DFT results

BLYP gives ZnCu2SiS2Se2 (Fmm2) (remark: doubtful) a hole conductivity effective mass (directional harmonic mean) of 0.296 m0.
DFT-r2SCAN gives Zn5S4Se (Cm) a hole conductivity effective mass (directional harmonic mean) of 0.414 m0.